Simulation summary

r²SCAN+U gives YbFeTeO6 (space group P-31c) a μ0M of 0.43 T.
DFT-r2SCAN gives RhPd2Cu (space group R3m) a μ0M of 0.32 T and a degree of spin polarisation at the Fermi energy of -21 %.
DFT-r2SCAN predicts that Sc4Co3Ga (space group P4/mmm) has a μ0M of 0.19 T and a degree of spin polarisation at the Fermi energy of 24 %.
DFT-r2SCAN predicts that Np2PON (space group P3m1) has a μ0M of 0.83 T.
r²SCAN+rVV10 gives Sc3IBr7 (space group Cm) a μ0M of 0.035 T and a degree of spin polarisation at the Fermi energy of 100 %.
DFT-r2SCAN gives LiAg2NpSe4 (space group P2/m) a μ0M of 0.15 T and a degree of spin polarisation at the Fermi energy of 23 %.
DFT-r2SCAN predicts that Cu6AmO8Cl (space group Fm-3m) has a μ0M of 0.35 T and a degree of spin polarisation at the Fermi energy of 91 %.
DFT-r2SCAN gives Nb2Co3Zn (space group P6_3/mmc) a μ0M of 0.93 T and a degree of spin polarisation at the Fermi energy of -16 %.
DFT-r2SCAN predicts that NbVCrFe (space group F-43m) has a μ0M of 0.23 T and a degree of spin polarisation at the Fermi energy of 21 %.
r²SCAN+rVV10 gives RbCrSe2 (space group R-3m) a μ0M of 0.36 T.
DFT-r2SCAN gives BaNi3Ag2 (space group P6/mmm) a μ0M of 0.10 T and a degree of spin polarisation at the Fermi energy of -69 %.
DFT-r2SCAN gives KNpVO6 (space group C2) a μ0M of 0.074 T.
DFT-r2SCAN gives YSc3 (space group Pmmn) a μ0M of 0.30 T and a degree of spin polarisation at the Fermi energy of -11 %.
r²SCAN+rVV10 predicts that MgNpCl6 (space group R-3) has a μ0M of 0.17 T.
DFT-r2SCAN gives LiSrRuF6 (space group P312) a μ0M of 0.092 T.
DFT-r2SCAN gives Ba2InHfO6 (space group Fm-3m) a μ0M of 0.078 T and a degree of spin polarisation at the Fermi energy of -99 %.
DFT-r2SCAN predicts that CoRhS4 (space group P2_1/c) has a μ0M of 0.26 T and a degree of spin polarisation at the Fermi energy of 72 %.
DFT-r2SCAN predicts that Cu5Cl7 (space group P-1) has a μ0M of 0.094 T and a degree of spin polarisation at the Fermi energy of -100 %.
DFT-r2SCAN predicts that RhPd7Pt4 (space group P-3m1) has a μ0M of 0.30 T and a degree of spin polarisation at the Fermi energy of -25 %.
r²SCAN+U predicts that FePdO4 (space group I4_1md) has a μ0M of 0.77 T and a degree of spin polarisation at the Fermi energy of 19 %.
r²SCAN+U predicts that Rb2Co(SeO4)2·6H2O (space group P2_1/c) has a μ0M of 0.097 T.
DFT-r2SCAN predicts that MnGaSe3 (space group Pnma) has a μ0M of 0.38 T and a degree of spin polarisation at the Fermi energy of 100 %.
DFT-r2SCAN gives CdTcF6 (space group R-3) a μ0M of 0.30 T.
r²SCAN+rVV10 predicts that NaCu2TeCl8 (space group P-1) has a μ0M of 0.040 T.